DFT results

Ta2SiC (Imm2), on the lattice of W2SiC / DFT (LDA) / D(E) averaged from about 0.2 eV below to about 0.2 eV above EF 0.338 states/eV per atom / average band velocity magnitude at EF 3.374 10⁵ m/s
Pd₃Sn (#166) / rev-vdW-DF2 / computed E_gap 0.00 eV